Computed values

| formula | symmetry | case | method | result | experiment |
|---|---|---|---|---|---|
| LiCuMgTe2 | P3m1 | - | r2SCAN+rVV10 | calculated density 5.22 g cm⁻³; cohesive energy E<sub>c</sub> 3.22 eV per atom | - |
| trigonal SmThN<sub>2</sub>Cl | P3m1, no. 156 | - | r²SCAN | calculated density 7.41 g cm⁻³; energy relative to competing phases 14 meV atom⁻¹ | - |
| tetragonal Zr<sub>4</sub>FeP | P4/mcc, no. 124 | spin polarisation off | r²SCAN | calculated density 6.66 g cm⁻³; cohesive energy E<sub>c</sub> 5.63 eV per atom; Fermi-level density of states 1.163 per eV per atom | - |
| rhombohedral Lu<sub>2</sub>OsCl<sub>2</sub> | R-3m, no. 166 | spin polarisation off | vdW-DF3-opt2 | calculated density 9.26 g cm⁻³; Fermi-level density of states 0.535 per eV per atom | - |
| tetragonal Ag<sub>2</sub>PbBr<sub>4</sub> | I4/mmm, no. 139 | - | r²SCAN | calculated density 6.05 g cm⁻³ | - |
| cubic Li<sub>6</sub>Co<sub>7</sub>Al<sub>16</sub> | Fm-3m, no. 225 | - | PBEsol | calculated density 3.67 g cm⁻³; Fermi-level density of states 0.49 per eV per atom | - |
| Sc3BN | Imm2 | - | r²SCAN | calculated density 3.36 g cm⁻³; energy relative to competing phases 237 meV atom⁻¹; cohesive energy E<sub>c</sub> 5.53 eV per atom; Fermi-level density of states 0.39 per eV per atom | - |
| tetragonal LuIr<sub>2</sub>B<sub>2</sub> | I4/mmm, no. 139 | - | PBEsol | calculated density 15.15 g cm⁻³; Fermi-level density of states 0.34 per eV per atom | - |
| TaReS | P4/nmm | - | r²SCAN | calculated density 12.64 g cm⁻³; cohesive energy E<sub>c</sub> 6.62 eV per atom; Fermi-level density of states 0.552 per eV per atom | - |
| tetragonal TlF | P4/nmm, no. 129 | - | rev-vdW-DF2 | calculated density 8.00 g cm⁻³ | TlF (orthorhombic, Pbcm): density = 8.36 g/cm³ |
| orthorhombic Li<sub>2</sub>BeF<sub>4</sub> | Pnma, no. 62 | - | r²SCAN | calculated density 1.88 g cm⁻³; energy relative to competing phases 29 meV atom⁻¹; cohesive energy E<sub>c</sub> 4.80 eV per atom | - |
| Rb2NaBiF6 | P21/c | - | r²SCAN | calculated density 4.75 g cm⁻³; energy relative to competing phases 11 meV atom⁻¹; cohesive energy E<sub>c</sub> 3.85 eV per atom | - |